First-principles data

## Si-Y-Al-O-N glass (cation ratio Si:Y:Al = 39:34:27, N/(N+O) = 0.39)
a learned potential results
ρ: 3.807 g cm⁻³
atomic number density: 79.137 atoms/nm³
cation coordination number (average): 4.908

## amorphous Si85Mg9Al6 oxide
r²SCAN+rVV10 results
remark: a learned potential made the glass
ρ: 2.378 g cm⁻³
E: 74.820 GPa
avg. CN of cations: 4.053
mean bond length ⟨d⟩: 1.674 Å
formation energy relative to the pure elements: -2.964 eV/atom

## amorphous As32Ge19S28Te21
r²SCAN+rVV10 results
remark: a learned potential made the glass
ρ: 4.291 g cm⁻³
E: 21.276 GPa
average coordination number: 2.713
mean bond length ⟨d⟩: 2.442 Å
formation energy relative to the pure elements: -0.051 eV/atom

## amorphous Si60Al40 oxynitride with 11% N
r²SCAN+rVV10 results
remark: a learned potential made the glass
ρ: 2.59 g cm⁻³

## Si0.58Mg0.42Ox glass
r²SCAN+rVV10 results
remark: a learned potential made the glass
ρ: 2.690 g cm⁻³
E: 92.500 GPa
avg. CN of cations: 4.341
mean bond length ⟨d⟩: 1.812 Å
formation energy relative to the pure elements: -2.977 eV/atom

## Ge–Si–Sb–Se glass (23 at.% Ge, 18 at.% Si, 18 at.% Sb and 41 at.% Se)
r²SCAN+rVV10 results
remark: a learned potential made the glass
ρ: 4.39 g cm⁻³

## Pb0.19Al0.15La0.15Te0.51Ox glass
r²SCAN+rVV10 results
remark: a learned potential made the glass
ρ: 5.90 g cm⁻³

## amorphous La64Hf30Zr6 oxide
r²SCAN+rVV10 results
remark: a learned potential made the glass
ρ: 7.13 g cm⁻³

## amorphous Si58Y35Al7 oxynitride with 30% N
a learned potential results
ρ: 3.688 g cm⁻³
atomic number density: 77.509 atoms/nm³
cation coordination number (average): 4.930

## amorphous Ge36As30Se34
r²SCAN+rVV10 results
remark: a learned potential made the glass
ρ: 4.780 g cm⁻³
E: 32.691 GPa
average coordination number: 3.013
mean bond length ⟨d⟩: 2.458 Å
formation energy relative to the pure elements: -0.044 eV/atom

## TaGaOx glass (Ta:Ga = 94:6)
r²SCAN+rVV10 results
remark: a learned potential made the glass
ρ: 7.12 g cm⁻³

## Hf0.33Al0.29La0.25Zr0.13Ox glass
r²SCAN+rVV10 results
remark: a learned potential made the glass
ρ: 6.40 g cm⁻³